Calculated properties

SCAN predicts that CaMg₂Se₃ in P-3m1 has a mean electron mass of 0.41 m_e. GLLB-SC gives Ga2SeS in P63mc (remark: doubtful) a mean electron mass of 0.50 m_e.